EuZn (#62) by PBEsol → crystallographic density Dx 7.016 g/cc, avg. NN distance rNN 2.860 Å, lattice parameter along the a axis 7.773 Å, length of lattice vector b 4.530 Å, cell parameter along the c axis 5.844 Å, avg. NN distance at the Zn site (9 neighbors) 3.050 Å
Nb6MgPd3 (Amm2) by r²SCAN → crystallographic density Dx 8.754 g/cc, avg. NN distance rNN 2.753 Å, lattice parameter along the a axis 4.676 Å, length of lattice vector b 4.679 Å, cell parameter along the c axis 15.62 Å, avg. NN distance at the Mg site (14 neighbors) 3.007 Å
In₂Ga₂NSb₃ (#156) by r²SCAN → crystallographic density Dx 5.654 g/cc, avg. NN distance rNN 2.518 Å, lattice parameter along the a axis 4.235 Å, cell parameter along the c axis 14.15 Å, avg. NN distance at the N site (4 neighbors) 2.391 Å
ordered Mg₀.₂₅Cd₀.₇₅Te (#7) by HSE06 → crystallographic density Dx 5.186 g/cc, avg. NN distance rNN 2.818 Å, lattice parameter along the a axis 8.005 Å, length of lattice vector b 9.240 Å, cell parameter along the c axis 8.010 Å, conventional unit-cell parameter β 109.5 degrees
ordered CuI₀.₇₅Cl₀.₂₅ (#215), -1% biaxial strain in the (001) plane by r²SCAN → crystallographic density Dx 5.551 g/cc, avg. NN distance rNN 2.464 Å, shortest Cl–neighbor distance in the first coordination shell 2.391 Å, maximum first-shell bond length around chlorine 2.391 Å, εzz (z normal to the (001) plane) 1.522 %
La₃ScBiSb₃ (#38) by r²SCAN → crystallographic density Dx 6.465 g/cc, avg. NN distance rNN 3.151 Å, lattice parameter along the a axis 4.554 Å, length of lattice vector b 12.87 Å, cell parameter along the c axis 9.080 Å, avg. NN distance at the Sc site (6 neighbors) 3.103 Å
Hf3Co4Ge4 (Immm) by r²SCAN → crystallographic density Dx 11.11 g/cc, avg. NN distance rNN 2.459 Å, lattice parameter along the a axis 3.786 Å, length of lattice vector b 6.566 Å, cell parameter along the c axis 12.77 Å, average distance from the Hf site to its first coordination shell 2.787 Å
VWNbS₆ (#8) by rev-vdW-DF2 → crystallographic density Dx 5.366 g/cc, avg. NN distance rNN 2.386 Å, lattice parameter along the a axis 16.71 Å, length of lattice vector b 3.219 Å, cell parameter along the c axis 6.270 Å, conventional unit-cell parameter β 107.4 degrees
Mg3HfTi2Ni6 (Cmmm) by r²SCAN → crystallographic density Dx 6.760 g/cc, avg. NN distance rNN 2.559 Å, lattice parameter along the a axis 4.288 Å, length of lattice vector b 12.89 Å, cell parameter along the c axis 6.218 Å, average distance from the Ni site to its first coordination shell 2.796 Å
Rh₃Ag₂In (#123) by r²SCAN → crystallographic density Dx 11.11 g/cc, avg. NN distance rNN 2.729 Å, lattice parameter along the a axis 3.182 Å, cell parameter along the c axis 9.434 Å, avg. NN distance at the Ag site (14 neighbors) 2.929 Å
WRhPd₆ (#123) by PBEsol → crystallographic density Dx 13.26 g/cc, avg. NN distance rNN 2.712 Å, lattice parameter along the a axis 5.490 Å, cell parameter along the c axis 3.844 Å, avg. NN distance at the W site (12 neighbors) 2.720 Å
MgNbCo4Ga2 (P4/mmm) by r²SCAN → crystallographic density Dx 8.157 g/cc, avg. NN distance rNN 2.529 Å, lattice parameter along the a axis 4.168 Å, cell parameter along the c axis 5.770 Å, avg. NN distance at the Nb site (8 neighbors) 2.524 Å
PtNi4 (I4/mmm), spins alternating (110) planes by PBEsol → crystallographic density Dx 12.58 g/cc, avg. NN distance rNN 2.445 Å
La₄AgAuGe₄ (#8) by PBEsol → crystallographic density Dx 7.906 g/cc, avg. NN distance rNN 2.814 Å, lattice parameter along the a axis 11.09 Å, length of lattice vector b 4.497 Å, cell parameter along the c axis 11.13 Å, conventional unit-cell parameter β 119.4 degrees
Ge3S4Te2 (P3m1) by r²SCAN+D3(BJ) → crystallographic density Dx 4.998 g/cc, avg. NN distance rNN 2.533 Å, lattice parameter along the a axis 3.455 Å, cell parameter along the c axis 19.33 Å, average distance from the Ge site to its first coordination shell 2.408 Å
CdMnGe (#129) by r²SCAN → crystallographic density Dx 7.238 g/cc, avg. NN distance rNN 2.638 Å, lattice parameter along the a axis 4.154 Å, cell parameter along the c axis 6.380 Å, avg. NN distance at the Ge site (9 neighbors) 2.785 Å
Ca2ZnO2I2 (C2/m) by r²SCAN → crystallographic density Dx 4.385 g/cc, avg. NN distance rNN 2.360 Å, lattice parameter along the a axis 11.27 Å, length of lattice vector b 4.033 Å, cell parameter along the c axis 8.409 Å, conventional unit-cell parameter β 121.3 degrees
Cu₂BiScSe₄ (#38) by HSE06 → crystallographic density Dx 5.707 g/cc, avg. NN distance rNN 2.509 Å
MgLaZn₂In (#22), F222 order by PBEsol → crystallographic density Dx 6.193 g/cc, avg. NN distance rNN 2.717 Å, lattice parameter along the a axis 6.225 Å, length of lattice vector b 11.30 Å, cell parameter along the c axis 18.70 Å
ScInB2N4 (P4/mmm) by r²SCAN → crystallographic density Dx 5.087 g/cc, avg. NN distance rNN 2.117 Å, lattice parameter along the a axis 4.278 Å, cell parameter along the c axis 4.234 Å, avg. NN distance at the B site (6 neighbors) 2.132 Å
Sn₆S₂OTe₃ (#12) by r²SCAN → crystallographic density Dx 6.171 g/cc, avg. NN distance rNN 2.797 Å, lattice parameter along the a axis 7.318 Å, length of lattice vector b 12.76 Å, cell parameter along the c axis 7.232 Å, conventional unit-cell parameter β 110.5 degrees
Ag₃Zn₈ (#12) by PBEsol → crystallographic density Dx 8.780 g/cc, avg. NN distance rNN 2.700 Å, lattice parameter along the a axis 8.767 Å, length of lattice vector b 3.816 Å, cell parameter along the c axis 9.882 Å, conventional unit-cell parameter β 104.4 degrees
CdSn2As2 (R-3m) by r²SCAN → crystallographic density Dx 6.721 g/cc, avg. NN distance rNN 2.791 Å, lattice parameter along the a axis 4.063 Å, cell parameter along the c axis 25.90 Å, avg. NN distance at the Cd site (6 neighbors) 2.917 Å
NpRh2Ge2 (I4/mmm) by PBEsol → crystallographic density Dx 11.43 g/cc, avg. NN distance rNN 2.573 Å, lattice parameter along the a axis 4.048 Å, cell parameter along the c axis 10.43 Å, avg. NN distance at the Rh site (4 neighbors) 2.435 Å